We ran r2SCAN on Co4 Fe5 Ge1 [C2/m, No. 12] and found that its shear modulus is 109 GPa, its Young's modulus is 274 GPa, its Poisson ratio is 0.25, its density is 8.45 g/cm³, its hydrostatic bulk modulus is 185 GPa and its universal anisotropy index is 0.62.
We ran r2SCAN+U on Co1 Mg1 O4 Pd1 [Imma, No. 74] and found that its shear modulus is 53.0 GPa, its Young's modulus is 143 GPa, its Poisson ratio is 0.35, its density is 5.43 g/cm³, its hydrostatic bulk modulus is 160 GPa and its universal anisotropy index is 0.75.
When Cr1 Nb2 Si6 [C222, No. 21] is calculated with r2SCAN, the shear modulus is 148 GPa, the Young's modulus is 344 GPa, the Poisson ratio is 0.16, the density is 5.44 g/cm³, the hydrostatic bulk modulus is 169 GPa and the universal anisotropy index is 0.06.
We ran r2SCAN+rVV10 on Sr2InS4 [P-1] and found that its shear modulus is 20.0 GPa, its Young's modulus is 51.6 GPa, its Poisson ratio is 0.29, its density is 3.95 g/cm³, its hydrostatic bulk modulus is 41.0 GPa and its universal anisotropy index is 1.0.